Q: What does DFT-r2SCAN give for the (1 1 4) facet of TaCo4Ga3 in I4/mmm?
A: The work function is 4.7 eV.

Task: estimate the DFT-r2SCAN result for the (1 2 1) facet of Rh2ZrSi in Pnma.
Answer: surface energy 2.2 J/m²

Task: estimate the an optimally tuned hybrid with spin-orbit coupling result for SrReN3 in C2/c.
Answer: calculated band gap 3.2 eV

Task: estimate the r2SCAN, for the best-conducting or the mean polarisation result for V13Re2 in P-1 (remark: above a zero of ε1 at 1.48 eV that is too damped to count).
Answer: energy of the lowest plasmon for the best-conducting or the mean polarisation 10.68 eV